compound, space group, case, method, result
Mg2GaAl3O8, R3m, -, r2SCAN, median of the energy distribution of optical transitions 12.98 eV
PbO2, C2/m, "(110) surface, 8.8 Å film", r2SCAN, surface energy γ 1.13 J m⁻²